DFT-r2SCAN gives Fe2Pd (space group Cmcm, orthorhombic) a bulk modulus of 173 GPa. r²SCAN+U gives Zn2W3O8 (space group P63mc, hexagonal) a bulk modulus of 198 GPa.